DFT results

DFT-HSE06 run on rhombohedral MoBi6O12 (#148) finished: calculated smallest direct gap = 2.98 eV
HSE06+D3 run on triclinic WNCl3 (#2) finished: calculated smallest direct gap = 2.97 eV, crystallographic density D_x = 4.20 g/cm3, decomposition energy (negative if stable) = 25 meV per atom